Simulation summary

formula, symmetry, case, method, work function Φ [eV]
(0001)-oriented Y3AgAu2In3 surface, "P-62m, No. 189", Y3Ag termination above Au2In3, r2SCAN meta-GGA, 3.26
Sc2O2Te, I4/mmm, "(103) surface, ending in O over Sc2Te", r2SCAN meta-GGA, 3.88
(211)-oriented Th3P4-type Nd3S4 surface, -, S termination above Nd, r2SCAN meta-GGA, 3.18
(0001)-oriented EuGe2-type CaSi2 surface, -, Ca termination above Si, r2SCAN meta-GGA, 3.51